Calculated properties

Mo (110), bare, reaction MoCp2H2 → MoH(C5H5)2* + H* (MoCp2H2 = bis(cyclopentadienyl)dihydridomolybdenum) at a full inhibitor layer of bis(dimethylamino)dimethylsilane (bound by SiMe2(NMe2)2 → SiC6H17N2* + ½ H2; 2.0 per nm²), 1.54 nm² surface unit cell by r²SCAN+rVV10 (remark: not checked against measurements; other bonds change too; the inhibitors move aside, over an unknown barrier) => reaction energy (from the separated reactants to the adsorbed products) -1.47 eV
dissociation of SiI3N(C(CH3)(NCH(CH3)2))(CH(CH3)2)* into iPr-amd* and SiI3* on Ni-terminated δ-Ni2Si(100) (b < a < c setting), iPr-amd: N,N'-diisopropylacetamidinate by harmonic transition-state theory on rev-vdW-DF2 (remark: this method missed its lab check on barriers; a lower, chelated state may have been missed; the path may rise further; only an estimate, as no saddle converged; further bonds break past the saddle) => log10 of the forward rate constant in s⁻¹ (200 °C) 11.7, log10 of the forward rate constant in s⁻¹ (300 °C) 11.8, log10 of the forward rate constant in s⁻¹ (400 °C) 11.8
non-crystalline In–Ga–Zn oxide with [In]:[Ga]:[Zn] = 1:2:1, Ga atom (neighbours O at 1.82, 1.85 and 1.86 Å; H at 1.65 Å; nearest metal Ga at 2.98 Å; 1.65 Å from the defect) at an O vacancy holding one H (charge +1; as H on metal; the missing O was bonded to 1 In and 2 Ga; nearest metals Ga at 1.8 Å, In at 1.9 Å, Ga at 2.2 Å, Ga at 3.6 Å and Ga at 3.7 Å) by HSE06 on r²SCAN geometries (remark: such values missed their lab check; a learned potential made the glass; includes a lasting rearrangement of the glass) => quadrupole coupling C_Q of ⁷¹Ga -18.4 MHz, field-gradient asymmetry η 0.77
bare Cu(111), reaction HfCp(NMe2)3 → Hf(C5H5)(NMe2)2* + NMe2* (HfCp(NMe2)3 = (cyclopentadienyl)tris(dimethylamido)hafnium) at a full inhibitor layer of butylamine (bound by BuNH2 → C4H10N* + ½ H2; 6.1 per nm²), 1.48 nm² cell, gas at 10 Pa by transition-state theory on rev-vdW-DF2//r²SCAN+rVV10 (remark: not checked against measurements; a surface atom is drawn up, over an unknown barrier; an inhibitor lifts off the surface, over an unknown barrier; from a constrained structure, not a true saddle; includes a rearrangement of the surface; the final products' energy is unknown; with estimated vibrations) => log10 of the net rate per site in s⁻¹, ignoring competing reactions (150 °C) -32.6, log10 of the net rate per site in s⁻¹, ignoring competing reactions (250 °C) -27.4, log10 of the net rate per site in s⁻¹, ignoring competing reactions (350 °C) -23.9
NiAl(110) with 1.1 Cl per nm² on its terrace, etch step *AlCl2 + *Cl → AlCl3(g) (the Al is an adatom, and takes Cl from the terrace), surface unit cell of 0.92 nm² by RPBE//r²SCAN+rVV10 (remark: not checked against measurements; a higher saddle may lie on the way) => activation barrier 0.13 eV, reverse barrier (from the adsorbed products) 0.19 eV, overall barrier (largest rise from any state to a later one, desorption included) 0.42 eV
monoclinic zirconium dioxide (P2_1/c), interstitial hydrogen atom, charge 0, spin 1/2, about C1 symmetry, nucleus: Zr with 7 O at 2.13 to 2.26 Å and 1 H at 2.36 Å, with the most spin by r²SCAN on HSE06 geometries (remark: this charge is never the stable one) => net spin on the atom (in its Voronoi cell) 0.318 electrons
OH adsorbed on hydroxylated anatase TiO2(001), with 4.7 terminal OH per nm², not dissociated, surface concentration 0.78E14 cm-2 by r²SCAN+rVV10 (remark: the real surface's reconstruction is left out) => deformation energy of the surface 0.65 eV, deformation energy of the adsorbate 0.00 eV, interaction energy of the deformed adsorbate and surface -1.56 eV, nonlocal dispersion term of the adsorption energy -0.18 eV, zero-point energy change on adsorption 0.14 eV, highest harmonic wavenumber of the adsorbate 3671 cm-1
Ge-doped tetragonal Hf0.5Zr0.5O2 (P42/nmc) with 6.25% of the cation sites substituted, polar-phase (111) in-plane lattice, ε∥ = 0%, this phase in its lowest-energy epitaxial orientation, single quasirandom Hf15Zr15Ge2O64 supercell by r²SCAN+rVV10 => effective coordination number of O 3.0, mean bond length of O 2.093 Å
SiC (F-43m), twin lamella three spacings thick on (111), both faces together by HSE06 on r²SCAN geometries => step in an electron's potential energy across the fault (going towards the cation face) 0.257 eV
an extra Y atom in amorphous Al2O3, Fermi level at mid-gap by HSE06 on r²SCAN geometries (remark: not checked against measurements; a learned potential made the glass) => most stable charge state 3 e
SnLa (Cmcm), at the r2SCAN equilibrium geometry, lattice constants ordered c < a < b by r²SCAN + SOC + Boltzmann transport with a constant mean free path (remark: the same calculation in r2SCAN missed its lab check; so anisotropic that a polycrystal's value can lie far from the mean) => ordinary weak-field Hall coefficient at 295 K (negative if electron-like) (field along a) 1.04 ×10⁻¹⁰ m³/C, ordinary weak-field Hall coefficient at 295 K (negative if electron-like) (field along b) 4.49 ×10⁻¹⁰ m³/C, ordinary weak-field Hall coefficient at 295 K (negative if electron-like) (field along c) 3.44 ×10⁻¹⁰ m³/C, ordinary weak-field Hall coefficient at 295 K (negative if electron-like) (averaged over directions) 2.99 ×10⁻¹⁰ m³/C
InN (P63mc), Bi on N's site at the I1 stacking fault on (0001), charge 0 by PBEsol on r²SCAN geometries (remark: not checked against measurements) => segregation energy (on the site nearest the fault plane, negative if bound) -0.098 eV